DFT results

With PET-OMat-S (machine-learned potential), we obtain for a neutral vacancy on the arsenic sublattice (V_As) (site 3 of 6) in InGa3Al2As6 (space group P1) (24-atom cell, from the pure elements) a formation energy of 3.06 eV.
Calculations on GeClBr (space group Pmn21) with DSH yield a theoretical largest energy gap near the Fermi level of 3.360 eV and a theoretical gap between the highest occupied and lowest unoccupied levels of 3.360 eV.
With r2SCAN, we obtain for a neutral titanium-on-silicon antisite defect (Ti_Si) in TaTi2C2Si (space group P-3m1) (48-atom cell) a mean density of states in a window of roughly ±0.4 eV centred on EF of 0.322 states/eV per atom.
Calculations on ScAl2N3 (space group P3m1) with PBEsol yield a theoretical largest energy gap near the Fermi level of 2.946 eV and a theoretical gap between the highest occupied and lowest unoccupied levels of 2.946 eV.